crystal  space group  case  theory  remark  specific surface energy (at mid-range chemical potentials) [J/m2]
monoclinic CuAl  C2/m  (110) surface plane, outer planes as cut: Al/Al/Al/Cu at depths of 0.0/0.5/0.9/1.4 Å, axes: 12.1 × 4.1 × 6.9 Å  RPBE//rev-vdW-DF2  not checked against measurements; the surface reconstructs far from this termination  1.16